Simulation summary

Task: estimate the HSE06@PBE result for a sheet of Hf2ZrSe6 (space group R-3) (2 layers).
Answer: ionization potential 5.89 eV

Task: estimate the PBEsol result for a neutral Br vacancy defect in hexagonal V2ScN2Br (space group P-6m2, no. 187) (24-atom supercell, referenced to the pure elements) (remark: doubtful: a reported test of magnetic order or of stability may not show what is said of it).
Answer: formation energy 0.22 eV

Q: What does PBEsol give for the orthorhombic WNbSi4 (100) surface (space group Cmmm, no. 65) (4.6 Å thick)?
A: The mean nearest-neighbour distance is 2.511 Å, the distance between the top and bottom atomic planes of the slab is 2.641 Å and the closest atom–atom distance is 2.462 Å.

Task: estimate the r2SCAN+D3(BJ) result for a sheet of tetradymite-type Bi2Te2Se (space group R-3m) (3 layers).
Answer: electron affinity (EA) 4.57 eV

Q: What does LDA give for the orthorhombic ordered Sn0.5Si0.5O2 (100) surface (space group Pmn21, no. 31) (5.9 Å thick)?
A: The surface energy per unit area is 1.31 J/m².

Q: What does PBEsol give for cubic Sn4Co8V3Ti (space group Pm-3m, no. 221)?
A: The DOS within ~0.4 eV of E_F is 1.002 states/eV per atom, the spin polarisation in the vicinity of the Fermi level is 15.75 %, the largest local spin magnetic moment μ_spin is 1.004 Bohr magnetons and the energy of mixing ΔE_mix (reference states: VCo2Sn and TiCo2Sn, both in space group Fm-3m) is 0.516 meV per atom.

Task: estimate the PBE result for a neutral Li vacancy defect in monoclinic ordered Li0.5Na0.5AgO (space group C2/c, no. 15) (supercell size: 24 atoms).
Answer: average outward displacement of the defect's nearest neighbors 0.304 Å and max. displacement of host atoms 0.401 Å

Task: estimate the revTPSS result for Al2In2PAs2Sb (space group Pmm2).
Answer: average volume per atom 26.4 Å^3/atom

Task: estimate the PET-OMat-S (machine-learned potential) result for tetragonal Si2GeC (space group P-4m2, no. 115).
Answer: average volume per atom 15.3 Å^3/atom

Q: What does PET-OMat-S (machine-learned potential) give for a neutral Bi vacancy in pyrite-type PtBi2 (space group Pa-3) (24-atom cell, Bi-rich)?
A: The formation energy is 1.40 eV.

Q: What does PBEsol give for A15 IrTi3 (space group Pm-3n, no. 223)?
A: The DOS within ~0.4 eV of E_F is 1.334 states/eV per atom.

Task: estimate the LDA result for rhombohedral ordered Zn0.5Cd0.5CO3 (space group R-3, no. 148).
Answer: average volume per atom 10.0 Å^3/atom